Simulation summary

## Ti₂Rh (space group I4/mmm, #139)
AM05 results
density of states within about 0.2 eV of the Fermi level: 0.483 states/eV per atom
mean Fermi velocity: 4.029 10⁵ m/s

## BaTiAs2 (space group P63/mmc), +3.6% biaxial strain in the (0001) plane, other dimensions held
TM results
density of states within about 0.2 eV of the Fermi level: 0.303 states/eV per atom
energy relative to the unstrained cell: 24.02 meV/atom
mean in-plane stress, positive in tension: 4.325 GPa